Compound, Symmetry, System, Theory, Result
Ta2SiGe, Pmmm, -, DFT (r2SCAN), formation energy -0.12 eV/atom
TiTa4Re5, P4/mmm, on the lattice of TiTa4Mn5, DFT (r2SCAN), B0 483 GPa